When a surface O atom (bonded to H and Si, and to Hf of the adsorbate; level with the adsorbate-free surface's top heavy atom) beside the adsorbed product of the step O-HfI3* + NH3 → O-HfI2(NH2)* + HI (earlier: HfI4 binds at O-H and loses I as HI) on (101) face of alpha-cristobalite SiO2 carrying 4.9 hydroxyls per square nanometre as single silanols (coverage 0.61 per nm²) is calculated with r2SCAN ΔSCF on r2SCAN+rVV10 geometries (remark: its lab check passed, but had no case like this; the product may have lower forms), the O 1s XPS binding energy referred to the vacuum level of the surface before adsorption and calibrated to a single measured peak is 539.41 eV, the O 1s chemical shift referenced to the substrate's own O 1s line is 1.44 eV, the O 1s CLS in the initial-state approximation, relative to the substrate peak is 1.42 eV and the final-state term of ΔEB(O 1s) relative to the substrate peak is 0.02 eV.